Q: What does LDA give for As2 S1 Zn4 (P3m1)?
A: The N(E) within ~0.2 eV of EF is 0.099 states/eV per atom.

Q: What does vdW-DF2 give for Bi1 Ga2 Sb1 (P4mm) (remark: doubtful: it includes the strain energy of another functional's geometry)?
A: The enthalpy of formation is 0.2 eV per atom.

Task: estimate the PBEsol result for Br1 Cu1 I1 Li1 (P3m1).
Answer: bulk modulus K 29 GPa

Task: estimate the PBEsol result for Al6 Co1 Cu1 (P-6m2) (P = 2.5 GPa).
Answer: calculated energy band gap 0.0 eV